First-principles data

crystal, space group, case, theory, remark, result
HgZn₃Pt₄Zr₈, "Immm, No. 71", "(001) biaxial strain, ε_∥ = +3%, ε_⊥ = 0", PBEsol, -, density of states N(E) averaged over approximately E_F ± 0.4 eV 0.983 states/eV per atom; energy relative to the unstrained structure 28.50 meV/atom; mean in-plane normal stress in the tension-positive convention 7.862 GPa
Co4RhNiAl6, Imm2, -1% uniaxial strain along [001], HSE06, -, density of states N(E) averaged over approximately E_F ± 0.4 eV 0.267 states/eV per atom; electron spin polarization in an energy window around E_F 10.79 %; maximum local spin moment 1.229 μ_B
Mn3GeSn2, P6/mmm, spins ferromagnetic, LDA, -, density of states N(E) averaged over approximately E_F ± 0.4 eV 0.899 states/eV per atom; electron spin polarization in an energy window around E_F 8.67 %; maximum local spin moment 2.176 μ_B
Magnéli phase V₈O₁₅, -, -, PBEsol, -, density of states N(E) averaged over approximately E_F ± 0.4 eV 0.539 states/eV per atom; electron spin polarization in an energy window around E_F 72.47 %; maximum local spin moment 1.092 μ_B
Mg₂NbZr₃C₂, "P-6m2, No. 187", -, r2SCAN+SOC, -, density of states N(E) averaged over approximately E_F ± 0.4 eV 0.623 states/eV per atom; total energy with respect to the P3m1 configuration with 17% unlike-atom pairs -6.629 meV/atom
PbCu₂BeSe₄, "Ama2, No. 40", -, r2SCAN, -, density of states N(E) averaged over approximately E_F ± 0.4 eV 0.400 states/eV per atom
RuTiZrSr₃O₉, "Amm2, No. 38", -, r2SCAN, -, density of states N(E) averaged over approximately E_F ± 0.4 eV 0.120 states/eV per atom; electron spin polarization in an energy window around E_F -92.17 %; maximum local spin moment 1.250 μ_B
Nb₅B₆, "Cmmm, No. 65", uniaxially strained by +1.5% along [010], r2SCAN, -, density of states N(E) averaged over approximately E_F ± 0.4 eV 0.284 states/eV per atom; energy relative to the unstrained structure 3.544 meV/atom; uniaxial stress (tension positive) 6.990 GPa
Ir₂RuWO₈, "Cmm2, No. 35", uniaxially strained by +2% along [100], SCAN, -, density of states N(E) averaged over approximately E_F ± 0.4 eV 0.439 states/eV per atom
TaTi₃C₃, "Cmcm, No. 63", biaxially strained by +0.8% in the (010) plane, HSEsol+SOC, -, density of states N(E) averaged over approximately E_F ± 0.4 eV 0.295 states/eV per atom
PtPdZr₁₀, "C2/m, No. 12", -, r2SCAN, -, density of states N(E) averaged over approximately E_F ± 0.4 eV 1.143 states/eV per atom
GaMn₂S₄, "Fd-3m, No. 227", -, HSE06, not the ground state, density of states N(E) averaged over approximately E_F ± 0.4 eV 0.257 states/eV per atom; electron spin polarization in an energy window around E_F 99.84 %; maximum local spin moment 4.382 μ_B